With r²SCAN on HSE06 geometries, we obtain for Be at the Al position complexed with Li at the Al position in wurtzite aluminum nitride in P6<sub>3</sub>mc (charge -1, spin 1, about C1 symmetry, nucleus: Al with 4 N at 1.87 to 1.91 Å, 4.64 Å from the atom with the most spin) a quadrupole coupling constant C<sub>Q</sub>(²⁷Al) of 4.81 MHz and a spin density integrated over the atom's Voronoi cell of -0.004 electrons.